Calculated properties

compound	method	remark	result
gas-phase ligand-exchange reaction Co(CH2CHCH2)(CO)3 + AlI3 → CoI(CO)3 + Al(CH2CHCH2)I2	collision-limit rate theory on r²SCAN-D4//ωB97X-D3(BJ)	not checked against measurements; no saddle was found, and the real rate may be far lower; needs a change of spin, so may be far slower; another path, which needs no crossing of spins, may set the rate	log10 of the upper limit to the high-pressure rate constant (cm³ molecule⁻¹ s⁻¹) for the triplet pathway at 100 °C -19.5; log10 of the upper limit to the high-pressure rate constant (cm³ molecule⁻¹ s⁻¹) for the triplet pathway at 200 °C -16.8; log10 of the upper limit to the high-pressure rate constant (cm³ molecule⁻¹ s⁻¹) for the triplet pathway at 300 °C -15.0; log10 of the upper limit to the high-pressure rate constant (cm³ molecule⁻¹ s⁻¹) for the triplet pathway at 400 °C -13.8
gas-phase ligand-exchange reaction ZrF4 + TiCl4 → ZrClF3 + TiCl3F	collision-limit rate theory on CCSD(T)//ωB97X-D3(BJ)	not checked against measurements; no saddle was found, and the real rate may be far lower	log10 of an upper limit on the rate constant (cm³ molecule⁻¹ s⁻¹) at 100 °C in the high-pressure limit -9.8; log10 of an upper limit on the rate constant (cm³ molecule⁻¹ s⁻¹) at 200 °C in the high-pressure limit -9.7; log10 of an upper limit on the rate constant (cm³ molecule⁻¹ s⁻¹) at 300 °C in the high-pressure limit -9.6; log10 of an upper limit on the rate constant (cm³ molecule⁻¹ s⁻¹) at 400 °C in the high-pressure limit -9.6
NiClF + HF → NiF2 + HCl (gas-phase protonolysis)	collision-limit rate theory on PBE0-D3(BJ)//ωB97X-D3(BJ)	the same calculation in ωB97M-V missed its lab check on rates; no saddle was found, and the real rate may be far lower	log10 of an upper limit on the rate constant (cm³ molecule⁻¹ s⁻¹) at 100 °C in the high-pressure limit -16.8; log10 of an upper limit on the rate constant (cm³ molecule⁻¹ s⁻¹) at 200 °C in the high-pressure limit -15.2; log10 of an upper limit on the rate constant (cm³ molecule⁻¹ s⁻¹) at 300 °C in the high-pressure limit -14.2; log10 of an upper limit on the rate constant (cm³ molecule⁻¹ s⁻¹) at 400 °C in the high-pressure limit -13.4
gas-phase oxidative addition of PH3 to Ru(C6H6) to form RuH(C6H6)(PH2)	collision theory for hard spheres 5 Å across	not checked against measurements; no saddle was found, and the real rate may be far lower; one step's saddle wasn't found in DFT; needs a change of spin, so may be far slower; may be far slower at low pressure	log10 of the upper limit to the high-pressure rate constant (cm³ molecule⁻¹ s⁻¹) for the triplet pathway at 100 °C -9.4; log10 of the upper limit to the high-pressure rate constant (cm³ molecule⁻¹ s⁻¹) for the triplet pathway at 200 °C -9.3; log10 of the upper limit to the high-pressure rate constant (cm³ molecule⁻¹ s⁻¹) for the triplet pathway at 300 °C -9.3; log10 of the upper limit to the high-pressure rate constant (cm³ molecule⁻¹ s⁻¹) for the triplet pathway at 400 °C -9.3
gas-phase ligand-exchange reaction RuF5 + Al(CH3)2Cl → RuClF4 + Al(CH3)2F	collision theory for hard spheres 5 Å across	not checked against measurements; no saddle was found, and the real rate may be far lower; one step's saddle wasn't found in DFT; the pair may be trapped as a complex	log10 of an upper limit on the rate constant (cm³ molecule⁻¹ s⁻¹) at 100 °C in the high-pressure limit -9.6; log10 of an upper limit on the rate constant (cm³ molecule⁻¹ s⁻¹) at 200 °C in the high-pressure limit -9.5; log10 of an upper limit on the rate constant (cm³ molecule⁻¹ s⁻¹) at 300 °C in the high-pressure limit -9.5; log10 of an upper limit on the rate constant (cm³ molecule⁻¹ s⁻¹) at 400 °C in the high-pressure limit -9.4
the gas-phase oxidative addition Rh(EtCp)(CO) + SiH2Cl2 → Rh(SiH2Cl)(EtCp)Cl(CO)	collision theory for hard spheres 5 Å across	not checked against measurements; no saddle was found, and the real rate may be far lower; may be far slower at low pressure	log10 of an upper limit on the rate constant (cm³ molecule⁻¹ s⁻¹) at 100 °C in the high-pressure limit -9.6; log10 of an upper limit on the rate constant (cm³ molecule⁻¹ s⁻¹) at 200 °C in the high-pressure limit -9.5; log10 of an upper limit on the rate constant (cm³ molecule⁻¹ s⁻¹) at 300 °C in the high-pressure limit -9.5; log10 of an upper limit on the rate constant (cm³ molecule⁻¹ s⁻¹) at 400 °C in the high-pressure limit -9.4
gas-phase ligand-exchange reaction Ga(C2H5)(CH3)2 + Al(CH3)3 → Ga(CH3)3 + Al(C2H5)(CH3)2	collision-limit rate theory on PBE0-D3(BJ)//ωB97X-D3(BJ)	not checked against measurements; no saddle was found, and the real rate may be far lower	log10 of an upper limit on the rate constant (cm³ molecule⁻¹ s⁻¹) at 100 °C in the high-pressure limit -10.1; log10 of an upper limit on the rate constant (cm³ molecule⁻¹ s⁻¹) at 200 °C in the high-pressure limit -10.0; log10 of an upper limit on the rate constant (cm³ molecule⁻¹ s⁻¹) at 300 °C in the high-pressure limit -9.9; log10 of an upper limit on the rate constant (cm³ molecule⁻¹ s⁻¹) at 400 °C in the high-pressure limit -9.8
gas-phase oxidative addition Ir(MeCp) + HBr → IrH(MeCp)Br	collision theory for hard spheres 5 Å across	not checked against measurements; no saddle was found, and the real rate may be far lower; needs a change of spin, so may be far slower; may be far slower at low pressure	log10 k (upper bound, k in cm³ molecule⁻¹ s⁻¹, singlet path, high-pressure limit, 100 °C) -9.6; log10 k (upper bound, k in cm³ molecule⁻¹ s⁻¹, singlet path, high-pressure limit, 200 °C) -9.5; log10 k (upper bound, k in cm³ molecule⁻¹ s⁻¹, singlet path, high-pressure limit, 300 °C) -9.5; log10 k (upper bound, k in cm³ molecule⁻¹ s⁻¹, singlet path, high-pressure limit, 400 °C) -9.4
bimolecular gas-phase insertion step SiHCl + HfCl4 → Hf(SiHCl2)Cl3	collision theory for hard spheres 5 Å across	not checked against measurements; no saddle was found, and the real rate may be far lower; may be far slower at low pressure	log10 of an upper limit on the rate constant (cm³ molecule⁻¹ s⁻¹) at 100 °C in the high-pressure limit -9.5; log10 of an upper limit on the rate constant (cm³ molecule⁻¹ s⁻¹) at 200 °C in the high-pressure limit -9.5; log10 of an upper limit on the rate constant (cm³ molecule⁻¹ s⁻¹) at 300 °C in the high-pressure limit -9.4; log10 of an upper limit on the rate constant (cm³ molecule⁻¹ s⁻¹) at 400 °C in the high-pressure limit -9.4
gas-phase abstraction Si(CH3)3(N(CH3)2) + Br → Si(CH3)3(N(CH2)(CH3)) + HBr	collision-limit rate theory on r²SCAN-D4//ωB97X-D3(BJ)	no saddle was found, and the real rate may be far lower	log10 of an upper limit on the rate constant (cm³ molecule⁻¹ s⁻¹) at 100 °C in the high-pressure limit -9.5; log10 of an upper limit on the rate constant (cm³ molecule⁻¹ s⁻¹) at 200 °C in the high-pressure limit -9.4; log10 of an upper limit on the rate constant (cm³ molecule⁻¹ s⁻¹) at 300 °C in the high-pressure limit -9.4; log10 of an upper limit on the rate constant (cm³ molecule⁻¹ s⁻¹) at 400 °C in the high-pressure limit -9.4
gas-phase ligand-exchange reaction HfH3F + BH3 → HfH4 + BH2F	collision-limit rate theory on ωB97M-V//ωB97X-D3(BJ)	not checked against measurements; no saddle was found, and the real rate may be far lower; the pair may be trapped as a complex	log10 of an upper limit on the rate constant (cm³ molecule⁻¹ s⁻¹) at 100 °C in the high-pressure limit -23.8; log10 of an upper limit on the rate constant (cm³ molecule⁻¹ s⁻¹) at 200 °C in the high-pressure limit -20.7; log10 of an upper limit on the rate constant (cm³ molecule⁻¹ s⁻¹) at 300 °C in the high-pressure limit -18.7; log10 of an upper limit on the rate constant (cm³ molecule⁻¹ s⁻¹) at 400 °C in the high-pressure limit -17.3
gas-phase ligand-exchange reaction WH3(O)Cl + BH3 → WH4(O) + BH2Cl	collision-limit rate theory on PBE0-D3(BJ)//ωB97X-D3(BJ)	not checked against measurements; no saddle was found, and the real rate may be far lower; the pair may be trapped as a complex	log10 of an upper limit on the rate constant (cm³ molecule⁻¹ s⁻¹) at 100 °C in the high-pressure limit -21.6; log10 of an upper limit on the rate constant (cm³ molecule⁻¹ s⁻¹) at 200 °C in the high-pressure limit -18.8; log10 of an upper limit on the rate constant (cm³ molecule⁻¹ s⁻¹) at 300 °C in the high-pressure limit -17.0; log10 of an upper limit on the rate constant (cm³ molecule⁻¹ s⁻¹) at 400 °C in the high-pressure limit -15.7